Calculated properties

optB86b-vdW run on MoTiCN in Pm, monoclinic (remark: doubtful: it includes the strain energy of another functional's geometry) finished: formation enthalpy = -0.9 eV/atom